Simulation summary

Formula	Space group	System	Theory	Remark	Result	expt.
hexagonal diamond Si	-	under +0.75% shear between [11-20] and [0001]	vdW-DF3-opt1	doubtful	average electron effective mass 0.27 m0	unstrained Si (phase not stated): electron mass 0.19 m_e (lowest value of the anisotropic mass)
VMoB2	Cc	-	BLYP	-	calculated energy gap 0.00 eV	-
Ruddlesden-Popper Sr2SnO4	I4/mmm	at 3 GPa	vdW-DF-cx	-	mean atomic volume 14.8 Å3/atom	-
GaI2	Cm	-	r²SCAN+rVV10	doubtful: two programs disagree under rev-vdW-DF2	a-axis length 8.333 Å	-
Mg2SnSe4	I-42m	-	GGA-PBEsol	-	K_0 24 GPa	-
C3I3N3	R-3c	-	HSE06+D3(BJ)	-	lowest optical-branch frequency at the BZ center (negative for an imaginary mode) 15.98 cm-1	-
PtSn4	Ccce	uniaxial strain ε = -0.5% along [100]	GGA-PBEsol	-	electronic density of states near the Fermi level (within about 0.2 eV) 0.317 states/eV per atom; E_strain 0.241 meV per atom; applied uniaxial stress (σ > 0 for tension) -0.554 GPa	-
WTiO4	Pnna	-	r²SCAN	doubtful: it includes the strain energy of another functional's geometry	formation energy per atom -2.49 eV per atom	-
Re3FeCo4	I4/mmm	-	LDA (VWN)	-	electronic density of states near the Fermi level (within about 0.4 eV) 1.111 states/eV per atom; largest local spin magnetic moment μ_spin 1.627 μB	-
FeCo4Zn5	P4/mmm	-	r²SCAN	-	power reflection coefficient at 589 nm 58.51 %; index of refraction n for 589 nm light 2.252; k at 589 nm 3.337; index of refraction n for 193 nm light 1.284; k at 193 nm 2.194	-
Zr2CrWTa4C8	P-1	+3% (001) biaxial strain	OFR2	-	electronic density of states near the Fermi level (within about 0.4 eV) 0.350 states/eV per atom; near-E_F spin polarization 2.29 %; largest local spin magnetic moment μ_spin 2.459 μB	-
Cu2UF6	P321	-	SevenNet-0 (machine-learned potential)	without LO-TO splitting	highest phonon wavenumber at q = 0 (without LO–TO splitting) 393 cm-1	-
Cs3CuGe4	Pmmn	-	LDA	-	calculated energy gap 0.92 eV	-
Pd2CuSn	Fm-3m	-	GGA-PBEsol	-	formation energy per atom -0.42 eV per atom	-
Sb2STe2	P2/m	-	r²SCAN+D3(BJ)	-	mean atomic volume 29.9 Å3/atom	-
SnSTe	P2/m	-	r²SCAN+rVV10	-	electronic density of states near the Fermi level (within about 0.2 eV) 0.155 states/eV per atom; Hill shear modulus 14.49 GPa; VRH Young's modulus 37.38 GPa; VRH Poisson's ratio 0.290	-
FePtF6	P-31c	-	HSE06	-	magnetization M 0.50 μ_B/atom	-
ScS2	C2/m	-	MACE-MPA-0 (machine-learned potential)	-	Hill shear modulus 28.62 GPa; VRH Young's modulus 75.86 GPa; VRH Poisson's ratio 0.325; longitudinal sound speed in the polycrystalline material 6.046 km/s; transverse wave speed c_T in a polycrystalline solid 3.076 km/s; Debye characteristic temperature from elastic data 378.3 K	-
SiSn	P3m1	-	r²SCAN	-	mean atomic volume 27.2 Å3/atom	-
ZnSnO3	P4/mbm	-	r²SCAN	-	calculated density 6.556 g cm⁻³; mean distance to the closest neighbouring atom 2.062 Å; a-axis length 5.515 Å; cell length c 3.865 Å; mean distance d_avg of the 8 nearest atoms from the Zn site 2.527 Å	-
TiNiCuAl	P-3m1	-	SevenNet-0 (machine-learned potential)	-	Hill shear modulus 33.70 GPa; VRH Young's modulus 94.07 GPa; stiffness matrix element C11 214.0 GPa; stiffness matrix element C12 129.6 GPa; stiffness matrix element C13 113.0 GPa; stiffness matrix element C33 216.1 GPa	-
CrBr2	Cmc21	-	LDA	not the ground state	largest local spin magnetic moment μ_spin 3.478 μB	-
MoW2Se3Te3	P3m1	-	LDA	-	formation energy per atom -0.11 eV per atom	-
Ta2TiSi3C6	P3m1	+3% (11-20) biaxial strain	HSE06	doubtful: the average over energy may be far from the value at the Fermi level itself, and can even change the other way	electronic density of states near the Fermi level (within about 0.4 eV) 0.244 states/eV per atom	-
NiAgCu6	P2/m	pressurized to 7.5 GPa	GGA-PBEsol	-	electronic density of states near the Fermi level (within about 0.2 eV) 0.354 states/eV per atom	-
MgHgS2	P3m1	-	DD-r²SCANH	-	calculated minimum direct band gap 2.157 eV	-
CsAgCdTe2	I-4m2	-	r²SCAN	-	formation energy per atom -0.73 eV per atom	-
CsCl-type NiHf	-	-	mBEEF	-	electronic density of states near the Fermi level (within about 0.2 eV) 0.810 states/eV per atom; Fermi velocity averaged over the Fermi surface 5.142 10⁵ m/s; E − E(P31m) 7.060 meV per atom	-
TiFe3Al2	P4/mmm	-2.4% (001) biaxial strain	GGA-PBEsol	-	E_strain 14.89 meV per atom; average in-plane normal stress (+ tensile, − compressive) -8.333 GPa	-
Pt4AgPdSi2	Cm	-	HSE06	-	electronic density of states near the Fermi level (within about 0.2 eV) 0.281 states/eV per atom	-
MoOCl4	I4	-	DD-RSH-CAM	-	calculated energy gap 2.84 eV	-
LuPd5Al2	I4/mmm	-	PBEsol+SOC	-	electronic density of states near the Fermi level (within about 0.2 eV) 0.253 states/eV per atom	-